Simulation summary

crystal; space group; method; quasiparticle band gap from QSGW including vertex corrections [eV]; vertex-corrected QSGW direct band gap [eV]
TiGeF₈; R3̄; QSGW with the vertex; 9.60; 9.60
Mg₃SbAs; P3m1; QSGW with the vertex; 1.44; 1.62